DFT results

With r²SCAN+rVV10, we obtain for Ca1 Ni4 Sn6 (I-42m) a mean atomic volume of 19.2 Å3/atom.
Calculations on FePt5 (P4/mmm) with TM yield a calculated band gap E_g of 0.00 eV.
With DFT-HSE06, we obtain for a (100)-oriented surface of Ga1 Sc1 Y1 (Pnma) (7.6 Å film) an electron affinity χ of 3.77 eV.
Calculations on V_P× in Al2 In1 P1 Sb2 (P3m1) (54-atom cell, from the pure elements) with MS1 (remark: doubtful: it includes the strain energy of another functional's geometry) yield an E_f of 1.89 eV.
With HSEsol, we obtain for a (100)-oriented surface of Au1 Ta2 (Fmmm) (9.1 Å film) a calculated band gap E_g of 0.00 eV.
Calculations on Cl_S× in Cl6 K2 S1 (Fm-3m) (36-atom cell, from the pure elements) with DFT-r2SCAN yield an E_f of 3.20 eV.
With DFT-PBEsol, we obtain for Cu2 Mn1 Rh5 (I4/mmm) a net magnetization of 0.23 μ_B/atom.
Calculations on Hf_Nb in L12 NbRu3 (1 in 8) with DFT-HSE06 yield a ΔE_sub of -0.09 eV.
With DFT (LDA), we obtain for Co2 In2 Sb1 Sn1 (Cm) an electronic DOS in a window of about ±0.4 eV centered on the Fermi energy of 0.736 states/eV per atom.
Calculations on Ca_Co in beta-cobalt metal (1 in 27) with GAM yield a ΔE_sub of 3.01 eV.
Calculations on Ca4FePtO8 (Cmmm) with DFT-PBEsol yield a mean atomic volume of 12.2 Å3/atom.
Calculations on the (100) surface of NdNi2Ge2 (I4/mmm) (4.1 Å film) with PET-OMat-S (machine-learned potential) yield a surface energy γ of 1.22 J/m².
Calculations on a (100)-oriented surface of Pu1 Sb1 Te1 (P4/nmm) (10.7 Å film) with DFT-r2SCAN yield a net magnetization of 1.61 μ_B/atom.
Calculations on CSi7 (C2/m) with vdW-DF-cx yield an electronic DOS in a window of about ±0.2 eV centered on the Fermi energy of 0.388 states/eV per atom.
With DFT-HSE06, we obtain for Au substituting for Ag (next to 6 Ag and 6 Co) in Co5Ag3 (P1) (1 in 12) (remark: doubtful: it includes the strain energy of another functional's geometry) a ΔE_sub of -0.50 eV.
With MACE-MPA-0 (machine-learned potential), we obtain for a neutral Sc vacancy (next to 4 Pt and 4 Ru) in Sc3Ru2Pt (P-3m1) (36-atom cell, from the pure elements) an E_f of 3.96 eV.